Simulation summary

ωB97X-D3(BJ) run on pre-reaction complex of the gas-phase reaction MoOCl₄ + HOSiH₂OSiH₂OH → MoO(OSiH₂OSiH₂OH)Cl₃ + HCl, singlet; second reactant: a molecular model of a pair of neighbouring silanols; surface modeled: silica finished: Mo–Cl distance (bond broken in the reaction) = 2.34 Å, MBO(Mo–Cl) for the bond broken during the reaction = 0.96, H–O distance (bond broken in the reaction) = 0.97 Å, MBO(H–O) for the bond broken during the reaction = 0.91, molybdenum–oxygen distance for the bond that the reaction forms = 2.40 Å, MBO(Mo–O) for the bond formed during the reaction = 0.22
ωB97X-D3(BJ) run on gaseous MoCl4(NCMe)2, name: bis(acetonitrile)tetrachloromolybdenum finished: distance between the central Mo atom and a coordinating Cl atom = 2.323 Å, distance between the central Mo atom and a coordinating N atom = 2.124 Å, Cl-Mo-Cl bond angle (min.) = 90 degrees, largest chlorine–molybdenum–chlorine bond angle = 180 degrees, Cl–Mo–N angle = 90 degrees, θ_N-Mo-N = 180 degrees
ωB97X-D3(BJ) run on the transition state of the gas-phase reaction MoCl5 + Si(OCH3)(OSiH3)3 → Mo(CH3O)Cl4 + SiCl(OSiH3)3, doublet path; second reactant: a molecular model of a methoxy group; surface modeled: silica finished: breaking Mo–Cl bond length = 2.48 Å, Mayer bond order of the breaking Mo–Cl bond = 0.61, breaking Si–O bond length = 1.88 Å, Mayer bond order of the breaking Si–O bond = 0.59, length of the developing molybdenum–oxygen bond = 1.98 Å, Mayer bond order of the forming Mo-O bond = 0.56
ωB97X-D3(BJ) run on gas-phase reaction MoCl5 + cyclo[CH2SiH2CH2SiH2] → Mo(CH2SiH2CH2SiH2Cl)Cl4, second reactant: a molecular model of a carbosilane ring of two Si; surface modeled: a low-k organosilicate finished: d(Mo–Cl) of the broken bond in the product = 6.57 Å, Mayer bond order of the broken Mo-Cl bond in the product = 0.00, newly formed Mo–C bond distance in the product = 2.04 Å, MBO of the newly formed Mo–C bond in the product = 1.14, newly formed Si–Cl bond distance in the product = 2.06 Å, MBO of the newly formed Si–Cl bond in the product = 1.12
ωB97X-D3(BJ) run on gaseous MoCl(NCMe)2, name: bis(acetonitrile)chloromolybdenum finished: interatomic distance d(Mo-Cl) = 2.386 Å, minimum center–ligand bond length r(Mo–N) = 2.135 Å, largest Mo–N separation between centre and ligand = 2.741 Å, smallest angle between Mo–Cl and Mo–N bonds at the same Mo atom = 94 degrees, largest angle subtended at Mo by Cl and N = 180 degrees, θ_N-Mo-N = 86 degrees
ωB97X-D3(BJ) run on gas-phase reaction MoOCl4 + HOSiH2OSiH2OH → MoO(OSiH2OSiH2OH)Cl3 + HCl, second reactant: a molecular model of a pair of neighbouring silanols; surface modeled: silica finished: R_Mo–Cl (reacting bond in reactant 1) = 2.27 Å, Mo–Cl Mayer bond order in the first reactant (reacting bond) = 1.09, Mo Hirshfeld charge (first reactant) = 0.82 e, length of the reacting H–O bond in the second reactant = 0.97 Å, Mayer bond order in reactant 2 of the H–O bond involved in the reaction = 0.93
ωB97X-D3(BJ) run on homogeneous gas-phase protolytic reaction between MoCl₅ and CH₃OH producing Mo(CH₃O)Cl₄ and HCl finished: R_Mo–Cl (reacting bond in reactant 1) = 2.28 Å, Mo–Cl Mayer bond order in the first reactant (reacting bond) = 1.13, Mo Hirshfeld charge (first reactant) = 0.65 e, length of the reacting H–O bond in the second reactant = 0.96 Å, Mayer bond order in reactant 2 of the H–O bond involved in the reaction = 0.98
ωB97X-D3(BJ) run on activated complex in the gas-phase conversion of MoCl₅ and Si(OH)(NH₂)₃ into Mo(OSi(NH₂)₃)Cl₄ and HCl, doublet path; second reactant: a molecular model of a silanol on nitride; surface modeled: silicon nitride finished: breaking Mo–Cl bond length = 2.64 Å, Mayer bond order of the breaking Mo–Cl bond = 0.57, breaking H–O bond length = 1.27 Å, Mayer bond order of the breaking H–O bond = 0.32, length of the developing molybdenum–oxygen bond = 1.92 Å, Mayer bond order of the forming Mo-O bond = 0.77
ωB97X-D3(BJ) run on the gas-phase ligand exchange MoCl5 + Al(CH3)3 → Mo(CH3)Cl4 + Al(CH3)2Cl finished: R_Mo–Cl (reacting bond in reactant 1) = 2.28 Å, Mo–Cl Mayer bond order in the first reactant (reacting bond) = 1.13, Mo Hirshfeld charge (first reactant) = 0.65 e, length of the reacting Al–C bond in the second reactant = 1.96 Å, Mayer bond order in reactant 2 of the Al–C bond involved in the reaction = 1.05, q(Al) (Hirshfeld, second reactant) = 0.59 e
ωB97X-D3(BJ) run on the gas-phase protolysis MoOCl4 + (CH3)2NNH2 → MoO(CH3N(CH3)NH)Cl3 + HCl finished: R_Mo–Cl (reacting bond in reactant 1) = 2.27 Å, Mo–Cl Mayer bond order in the first reactant (reacting bond) = 1.09, Mo Hirshfeld charge (first reactant) = 0.82 e, length of the reacting H–N bond in the second reactant = 1.01 Å, Mayer bond order in reactant 2 of the H–N bond involved in the reaction = 0.99
ωB97X-D3(BJ) run on gas-phase reaction MoCl5 + cyclo[OSiH2OSiH2OSiH2] → Mo(OSiH2OSiH2OSiH2Cl)Cl4, second reactant: a molecular model of a siloxane ring of three Si; surface modeled: silica (remark: the new group bends back onto the metal, which a surface may not allow; the bond is only partly broken in the product) finished: d(Mo–Cl) of the broken bond in the product = 2.76 Å, Mayer bond order of the broken Mo-Cl bond in the product = 0.37, newly formed Mo–O bond distance in the product = 1.80 Å, MBO of the newly formed Mo–O bond in the product = 1.09, newly formed Si–Cl bond distance in the product = 2.10 Å, MBO of the newly formed Si–Cl bond in the product = 0.95
ωB97X-D3(BJ) run on prereaction complex for the insertion MoCl₅(g) + SiF₂(g) → Mo(SiClF₂)Cl₄(g), multiplicity = 2 finished: Mo–Cl distance (bond broken in the reaction) = 2.44 Å, MBO(Mo–Cl) for the bond broken during the reaction = 0.74, molybdenum–silicon distance for the bond that the reaction forms = 3.31 Å, MBO(Mo–Si) for the bond formed during the reaction = 0.06, silicon–chlorine distance for the bond that the reaction forms = 2.50 Å, MBO(Si–Cl) for the bond formed during the reaction = 0.47
ωB97X-D3(BJ) run on protolytic ligand substitution of MoCl₅(g) with (CH₃)₂NNH₂(g) that produces Mo(CH₃N(CH₃)NH)Cl₄(g) and releases HCl(g) finished: R_Mo–Cl (reacting bond in reactant 1) = 2.28 Å, Mo–Cl Mayer bond order in the first reactant (reacting bond) = 1.13, Mo Hirshfeld charge (first reactant) = 0.65 e, length of the reacting H–N bond in the second reactant = 1.01 Å, Mayer bond order in reactant 2 of the H–N bond involved in the reaction = 0.99
ωB97X-D3(BJ) run on intermediate complex in the ligand exchange MoOCl₃ + BH₃ → MoH(O)Cl₂ + BH₂Cl in the gas phase, doublet, with both the old and the new bonds finished: Mo–Cl distance (bond broken in the reaction) = 2.39 Å, MBO(Mo–Cl) for the bond broken during the reaction = 0.65, B–H distance (bond broken in the reaction) = 1.31 Å, MBO(B–H) for the bond broken during the reaction = 0.55, molybdenum–hydrogen distance for the bond that the reaction forms = 1.85 Å, MBO(Mo–H) for the bond formed during the reaction = 0.40
ωB97X-D3(BJ) run on transition state for the gas-phase silylation reaction MoCl₄ + SiH₄ → Mo(SiH₃)Cl₃ + HCl, reaction in the triplet state finished: breaking Mo–Cl bond length = 2.50 Å, Mayer bond order of the breaking Mo–Cl bond = 0.68, breaking H–Si bond length = 1.84 Å, Mayer bond order of the breaking H–Si bond = 0.27, length of the developing molybdenum–silicon bond = 2.63 Å, Mayer bond order of the forming Mo-Si bond = 0.72
ωB97X-D3(BJ) run on saddle point for the gas-phase MoCl₅ + BH₃ → MoHCl₄ + BH₂Cl ligand-exchange reaction, doublet path, step 2 of 2 finished: Mo–Cl distance (bond broken in the reaction) = 2.90 Å, MBO(Mo–Cl) for the bond broken during the reaction = 0.28, B–H distance (bond broken in the reaction) = 2.26 Å, MBO(B–H) for the bond broken during the reaction = 0.04, molybdenum–hydrogen distance for the bond that the reaction forms = 1.64 Å, MBO(Mo–H) for the bond formed during the reaction = 0.88
ωB97X-D3(BJ) run on homogeneous gas-phase protolytic reaction between MoOCl₃ and HI producing MoOCl₂I and HCl finished: R_Mo–Cl (reacting bond in reactant 1) = 2.24 Å, Mo–Cl Mayer bond order in the first reactant (reacting bond) = 1.09, Mo Hirshfeld charge (first reactant) = 0.76 e, length of the reacting H–I bond in the second reactant = 1.61 Å, Mayer bond order in reactant 2 of the H–I bond involved in the reaction = 0.99
ωB97X-D3(BJ) run on gas-phase insertion reaction of SiCl₂ with MoCl₄ giving Mo(SiCl₃)Cl₃ finished: d(Mo–Cl) of the broken bond in the product = 3.68 Å, Mayer bond order of the broken Mo-Cl bond in the product = 0.05, newly formed Mo–Si bond distance in the product = 2.43 Å, MBO of the newly formed Mo–Si bond in the product = 1.02, newly formed Si–Cl bond distance in the product = 2.04 Å, MBO of the newly formed Si–Cl bond in the product = 1.20
ωB97X-D3(BJ) run on gas-phase reaction MoCl5 + SiH(OSiH3)3 → MoHCl4 + SiCl(OSiH3)3, second reactant: a molecular model of a hydride; surface modeled: silica finished: R_Mo–Cl (reacting bond in reactant 1) = 2.28 Å, Mo–Cl Mayer bond order in the first reactant (reacting bond) = 1.13, Mo Hirshfeld charge (first reactant) = 0.65 e, length of the reacting Si–H bond in the second reactant = 1.47 Å, Mayer bond order in reactant 2 of the Si–H bond involved in the reaction = 0.97, partial atomic charge (Hirshfeld) on the reacting silicon of the second reactant = 0.56 e
ωB97X-D3(BJ) run on protolytic ligand substitution of MoCl₅(g) with CH₃CH(CH₃)OH(g) that produces Mo(CH₃CH(CH₃)O)Cl₄(g) and releases HCl(g) finished: R_Mo–Cl (reacting bond in reactant 1) = 2.28 Å, Mo–Cl Mayer bond order in the first reactant (reacting bond) = 1.13, Mo Hirshfeld charge (first reactant) = 0.65 e, length of the reacting H–O bond in the second reactant = 0.96 Å, Mayer bond order in reactant 2 of the H–O bond involved in the reaction = 0.98
ωB97X-D3(BJ) run on reaction of MoCl₅ with SiHCl₃ to form Mo(SiCl₃)Cl₄ and HCl in the gas phase finished: R_Mo–Cl (reacting bond in reactant 1) = 2.28 Å, Mo–Cl Mayer bond order in the first reactant (reacting bond) = 1.13, Mo Hirshfeld charge (first reactant) = 0.65 e, length of the reacting H–Si bond in the second reactant = 1.47 Å, Mayer bond order in reactant 2 of the H–Si bond involved in the reaction = 0.94
ωB97X-D3(BJ) run on transition state of the gas-phase ligand exchange MoCp2Cl2 + AlH3 → MoHCp2Cl + AlH2Cl, reaction path with 2S+1 = 1 finished: breaking Mo–Cl bond length = 3.17 Å, Mayer bond order of the breaking Mo–Cl bond = 0.26, breaking Al–H bond length = 1.63 Å, Mayer bond order of the breaking Al–H bond = 0.67, length of the developing molybdenum–hydrogen bond = 2.40 Å, Mayer bond order of the forming Mo-H bond = 0.25
ωB97X-D3(BJ) run on saddle point for the gas-phase MoOCl₄ + AlI₃ → MoOCl₃I + AlClI₂ ligand-exchange reaction, reaction path with 2S+1 = 1 finished: breaking Mo–Cl bond length = 3.40 Å, Mayer bond order of the breaking Mo–Cl bond = 0.14, breaking Al–I bond length = 2.68 Å, Mayer bond order of the breaking Al–I bond = 0.56, length of the developing molybdenum–iodine bond = 2.80 Å, Mayer bond order of the forming Mo-I bond = 0.83
ωB97X-D3(BJ) run on gaseous MoClBr4⁺, singlet, cation of: tetrabromochloromolybdenum (remark: a ground state's spin is unsure) finished: interatomic distance d(Mo-Cl) = 2.219 Å, minimum center–ligand bond length r(Mo–Br) = 2.277 Å, largest Mo–Br separation between centre and ligand = 2.357 Å, Br-Mo-Br bond angle (min.) = 86 degrees, largest bromine–molybdenum–bromine bond angle = 139 degrees, smallest angle between Mo–Br and Mo–Cl bonds at the same Mo atom = 86 degrees